crystal  space group  case  functional  remark  equilibrium activation energy of diffusion by C vacancies, from its most stable site (Hf-rich) [eV]  equilibrium activation energy of diffusion by C vacancies, from its most stable site (C-rich) [eV]
HfC (hafnium carbide)  Fm-3m, #225  Ni in solid solution, element-rich limits at μ_i = μ_i(pure element) or where a vacancy formation energy reaches zero, other compounds neglected  PBEsol on r²SCAN geometries  the same calculation in r2SCAN missed its lab check  2.83  4.05